Computed values

Within DD-PBE0 on HSE06 geometries, Cd on Si's site in diamond cubic Si (Fd-3m) (charge 0, spin 1, about C3v symmetry, nucleus: Si with 4 Si at 2.33 to 2.36 Å, 4.71 Å from the atom with the most spin, mean of 3 alike) (remark: the ground state is unsure) is found to have a N↑ − N↓ in the atom's Voronoi cell of 0.014 electrons.